Computed values

- (101) surface of α-cristobalite SiO2 with 4.9 Q³ silanols/nm², band of the antisymmetric C-H stretch of CH3 bonded to C (12 modes per cell) at the reacting site after the step O-H* + Hf(OiPr)4 → O-Hf(OiPr)3* + iPrOH, simulation cell of 1.6 nm²: r2SCAN+rVV10 (remark: the product may have lower forms) mean length of the stretching bonds 1.093 Å, Cartesian force constant between the bond's two atoms (along the bond) 29.8 eV/Å²
- bare Al(111), band of the symmetric Ru-C stretch of CH bonded to two C and Ru (one mode per cell) at the reacting site after the step RuCp2 → Ru(C5H5)* + C5H5*, 1.1 nm² cell: DFT (PBEsol) (remark: the product may have lower forms) mean length of the stretching bonds 2.233 Å
- surface-hydroxylated α-Al2O3(0001) with bridge-bonded OH at an areal density of 15.3 nm⁻², band of the O-H stretch of weakly hydrogen-bonded OH bonded to two Al (the lower in wavenumber of 2 such; one mode per cell) at the reacting site before the step O-H* + O-SiMe2(NMe2)* → (O)2SiMe2* + HNMe2 (earlier: SiMe2(NMe2)2 binds at O-H and loses NMe2 as HNMe2), simulation cell of 1.4 nm²: DFT (PBEsol) mean length of the stretching bonds 0.969 Å
- β-Si3N4(0001) functionalized with NH2 at 6.0/nm² and NH at 6.0/nm², band of the antisymmetric Si-N stretch of N bonded to Hf and two Si (one mode per cell) at the reacting site after the step N-HfCl2(NH2)* + NH3 → N-HfCl(NH2)2* + HCl (earlier: HfCl4 binds at N-H and loses Cl as HCl, then NH3 replaces the grafted group's Cl with NH2, releasing HCl), simulation cell of 1.5 nm²: DFT (PBEsol) (remark: the product may have lower forms) mean length of the stretching bonds 1.693 Å
- clean Mo(110) surface, band of the B-F stretch of F bonded to B and Mo (one mode per cell) at the reacting site before the step F* + BF2* → BF3 (earlier: BF3 dissociates at its bond to F), simulation cell of 1.1 nm²: r2SCAN+rVV10 mean length of the stretching bonds 1.390 Å, Cartesian force constant between the bond's two atoms (along the bond) 20.2 eV/Å²
- bare Ir(111), band of the Ir-C stretch of CH2 bonded to C and Ir (mixed with the skeletal bend at CH2 bonded to two C; one mode per cell) at the reacting site after the step Ru(EtCp)2 → C14H17Ru* + H* (Ru(EtCp)2 dissociates at a C-H bond of an ethyl's CH3), 1.0 nm² cell: DFT (PBEsol) (remark: the product may have lower forms) mean length of the stretching bonds 2.120 Å
- hydrogen-terminated silicon (100)-(2×1) with one hydrogen atom at each end of every dimer, band of the symmetric Ru-C stretch of CH bonded to two C and Ru (mixed with the motion of the slab's own bonds; one mode per cell) at the reacting site after the step Si-H* + Ru(EtCp)(dmpd) → Si-Ru(EtCp)* + Hdmpd (dmpd = 2,4-dimethylpentadienyl), simulation cell of 1.2 nm²: r2SCAN+rVV10 (remark: the product may have lower forms) mean length of the stretching bonds 2.141 Å, Cartesian force constant between the bond's two atoms (along the bond) 7.7 eV/Å²
- clean Rh(111) surface, band of the Rh-C stretch of CH3 bonded to Al and Rh (one mode per cell) at the reacting site after the step AlMe3 → AlMe2* + Me*, simulation cell of 1.0 nm²: r2SCAN+rVV10 (remark: the product may have lower forms) mean length of the stretching bonds 2.168 Å, Cartesian force constant between the bond's two atoms (along the bond) 5.1 eV/Å²
- a-InGaZnO4 (6.9 OH/nm²), band of the O-H stretch of hydrogen-bonded OH bonded to Ga and In (one mode per cell) at the reacting site before the step O-H* + O-AlMe2* → (O)2AlMe* + CH4 (earlier: AlMe3 monomer binds at O-H and loses Me as CH4), simulation cell of 1.2 nm²: rev-vdW-DF2 (remark: one small patch, and a learned potential made the glass) mean length of the stretching bonds 0.992 Å
- bare (-111) surface of monoclinic ZrO2, band of the C-H stretch of CH3 bonded to N (the lower in wavenumber of 2 such; one mode per cell) at the reacting site after the step SiMe3(NMe2) → SiMe3* + NMe2*, simulation cell of 1.3 nm²: rev-vdW-DF2 (remark: the product may have lower forms) mean length of the stretching bonds 1.130 Å
- hydroxylated monoclinic HfO2(-111), with 2.3 terminal OH and 2.3 bridging OH per nm², band of the Hf-O stretch of O bonded to Hf and Mo (mixed with the Mo-O stretch of O bonded to three Hf and Mo; the higher in wavenumber of 2 such; one mode per cell) at the reacting site after the step O-MoO2Cl* + H2O → O-MoO2(OH)* + HCl (earlier: MoO2Cl2 binds at O-H and loses Cl as HCl), 1.3 nm² cell: DFT (PBEsol) (remark: the product may have lower forms) mean length of the stretching bonds 2.189 Å
- H-passivated 4H-SiC(0001) with one H per top-layer Si atom, band of the Si-H stretch of SiH bonded to three C (5 modes per cell) at the reacting site before the step Si-H* + Hf(NMe2)4 → Si-Hf(NMe2)3* + HNMe2, simulation cell of 1.0 nm²: rev-vdW-DF2 mean length of the stretching bonds 1.502 Å
- bare (001) surface of monoclinic WO3, band of the Mo-Cl stretch of Cl bonded to Mo (mixed with the W-O stretch of O bonded to Mo and W; one mode per cell) at the reacting site after the step MoO2Cl2 → MoO2Cl* + Cl*, simulation cell of 1.1 nm²: rev-vdW-DF2 (remark: the product may have lower forms) mean length of the stretching bonds 2.237 Å